Computed values

* L12 Ni3Sn [Pm-3m], Ag substituting for Ni, 1 in 24: r²SCAN+rVV10 substitutional energy 0.88 eV